Calculations on the (N(Ge)–In(Ge)) defect complex in diamond-cubic Ge (at the measured lattice, charge -1, spin 1/2, about C3v symmetry, nucleus: Ge with 4 Ge at 2.45 to 2.46 Å, 9.72 Å from the atom with the most spin, mean of 3 alike) with r2SCAN on HSE06 geometries (remark: the cell is far too small for this state; sensitive to the k-mesh; rough, as it's sensitive to the k-mesh; the isotropic part lacks core polarization) yield an isotropic ⁷³Ge hyperfine constant of -7.38 MHz and a ⁷³Ge dipolar hyperfine constant T (A∥ = a_iso + 2T) of -0.16 MHz.